Simulation summary

According to DFT-r2SCAN, SnMn3Nb12 (Fm-3, No. 202) has a modulus of rigidity (G) of 87 GPa and a Young's modulus of 221 GPa.

At the r²SCAN+DMFT at 600 K with a fixed double counting, paramagnetic level, Fe5Ti4Gd (P4/mmm, No. 123) (double counting: fixed, bands: r2scan, kelvin: 600) shows a DMFT-calculated electronic gap of the paramagnet of 0.0 eV, a mass enhancement m*/m from DFT+DMFT of 1.20, a γ per formula unit (DMFT) of 9.4 mJ/(mol K²), a max. long-lived local moment mz (DMFT, PM phase) of 0.20 Bohr magnetons and a largest single-axis instantaneous local moment from dynamical mean-field theory of 1.67 Bohr magnetons.

According to DFT-r2SCAN, Sn4CoMn (P4/mcc, No. 124) has a modulus of rigidity (G) of 41 GPa and a Young's modulus of 103 GPa.

According to DFT-r2SCAN, CoFeGe2 (P-3m1, No. 164) has a D_calc of 7.54 g/cm3, a decomposition energy ΔEd (compound minus competing phases) of 164 meV atom⁻¹, an atomisation energy per atom of 4.24 eV per atom and a DOS at the Fermi level of 0.56 per eV per atom.

In the lab, BaC2 (I4/mmm) shows a density of 3.9 g/cm³ (X-ray density). According to DFT-r2SCAN, BaC2 (R-3m) has a D_calc of 4.68 g/cm3, a decomposition energy ΔEd (compound minus competing phases) of 421 meV atom⁻¹, an atomisation energy per atom of 5.47 eV per atom and a DOS at the Fermi level of 0.44 per eV per atom.

According to r²SCAN+rVV10, AlMn3Nb2 (P6_3/mmc, No. 194) has a modulus of rigidity (G) of 107 GPa and a Young's modulus of 247 GPa.

According to r²SCAN+rVV10, BeMgS2 (Pmn2_1, No. 31) has a heat of formation of -1.4 eV per atom.

At the DFT-r2SCAN level, Be2MgH6 (P2_1/c, No. 14) shows a net spin moment of 0.0 μ_B/atom.

According to HSE06+D3, VRhS4 (Pnma, No. 62) has a heat of formation of -0.9 eV per atom.

At the DFT-r2SCAN level, ZnAgBaO3 (C2/m, No. 12) shows an atomic volume of 15 A^3/atom.

According to DFT-r2SCAN, ZnTc2Si3 (C2/c, No. 15) has a net spin moment of 0.0 μ_B/atom.

At the DFT-r2SCAN level, the RuAlSr2O6 (211) surface (Fm-3m, No. 225) shows a γ_surf of 1.6 J m⁻².

According to DFT-r2SCAN, the (110) surface of V2PdAu2 (Immm) has a WF of 4.5 eV.

According to DFT-r2SCAN, anti-bixbyite Be3P2 has a heat of formation of -0.3 eV per atom.

At the DFT-r2SCAN level, IrHfAg2O5 (C2/m, No. 12) shows an atomic volume of 13 A^3/atom.

According to HSEsol, PaRb2Cl6 (Fm-3m, No. 225) has a net spin moment of 0.1 μ_B/atom.

At the DFT-r2SCAN level, Sn2Rh2FeTi2 (P-4m2, No. 115) shows a heat of formation of -0.6 eV per atom.

At the DFT-r2SCAN level, NiBaC2 (P4/mmm, No. 123) shows a D_calc of 4.30 g/cm3, an atomisation energy per atom of 5.59 eV per atom and a DOS at the Fermi level of 0.132 per eV per atom.

According to DFT-r2SCAN, FeNb2 (Pmmm, No. 47) has a largest atom-resolved magnetic moment of 2.20 Bohr magnetons, a saturation magnetization of 0.28 T, a magnitude of the spin polarization at the Fermi level of 28 % and a ferromagnetic stabilization energy relative to the lowest competing magnetic order of 17 meV per magnetic atom.

According to DFT-r2SCAN, Zn5Hf (F-43m, No. 216) (spin-restricted) has an atomic volume of 15 A^3/atom.

According to DFT-HSE06, Be11CN6 (R3, No. 146) has a computed energy band gap of 4.0 eV.

According to r²SCAN+U, CoSrO2F (P4/nmm, No. 129) (remark: the magnetic order is undecided) has a net spin moment of 0.0 μ_B/atom.

According to r²SCAN+U, V7Mg3Si5O20 (C2/m, No. 12) has a bulk modulus of 198 GPa.

At the DFT-r2SCAN level, In6B (Pmmn, No. 59) shows a net spin moment of 0.0 μ_B/atom.

According to DFT-r2SCAN, TiBaN2 (P4/nmm, No. 129) has a heat of formation of -1.5 eV per atom.

According to DFT-r2SCAN, the Cs4SiI3 (100) surface (I-43m, No. 217) has an IP of 2.6 eV.

According to PBEsol+DMFT at 600 K with a fixed double counting, paramagnetic, Ga2RhCo3V2 (Pn-3m, No. 224) (double counting: fixed, bands: pbesol, kelvin: 600) has a DMFT-calculated electronic gap of the paramagnet of 0.0 eV, a mass enhancement m*/m from DFT+DMFT of 2.08, a γ per formula unit (DMFT) of 77.2 mJ/(mol K²), a max. long-lived local moment mz (DMFT, PM phase) of 0.69 Bohr magnetons and a largest single-axis instantaneous local moment from dynamical mean-field theory of 1.87 Bohr magnetons.

At the r²SCAN+U, by a search for non-collinear orders level, MoFe2O4 (C2/m, No. 12) shows a net magnetic moment (non-collinear calculation) of 0.37 μB per formula unit.

At the DFT-r2SCAN level, Au2Zn2O3 (C2/m, No. 12) shows a heat of formation of -0.9 eV per atom.

At the DFT-r2SCAN level, zinc-blende CrTe shows a modulus of rigidity (G) of 5 GPa and a Young's modulus of 13 GPa.

According to r²SCANh, InAgS2 (R-3m, No. 166) has a heat of formation of -0.6 eV per atom.

According to DFT-r2SCAN, TeO3 (Fddd) has a bulk modulus of 69 GPa.